Computed values

Crystal; Space group; System; Theory; Remark; E_surf [J m-2]
FeB2; Pnma; (100) surface, 11.9 Å film; MACE-MPA-0 (machine-learned potential); -; 1.8
Ag1 La1 O2(11-20) surface; P6_3/mmc, no. 194; thickness t = 7.7 Å; r²SCAN; doubtful: it includes the strain energy of another functional's geometry; 0.8
L12 TaIr3(111) surface; Pm-3m, no. 221; thickness t = 6.8 Å; MACE-MPA-0 (machine-learned potential); -; 2.7
tin dioxide (SnO2); P4_2/nmc, no. 137; (100) face, thickness t = 7.2 Å; LDA; doubtful: it includes the strain energy of another functional's geometry; 1.3
Al2 As3 Ga1 In3 P3(010) surface; Cm, no. 8; thickness t = 12.3 Å; revPBE; doubtful: it includes the strain energy of another functional's geometry; 0.6
Ba2 Cu1 O3(001) surface; Immm, no. 71; thickness t = 6.5 Å; PET-OMat-S (machine-learned potential); -; 0.4
L12 MnPt3(111) surface; Pm-3m, no. 221; thickness t = 4.5 Å; r²SCAN; doubtful: it includes the strain energy of another functional's geometry; 1.8
β-Bi2Pd(100) surface; -; thickness t = 6.7 Å; RPBE; doubtful: it includes the strain energy of another functional's geometry; 0.5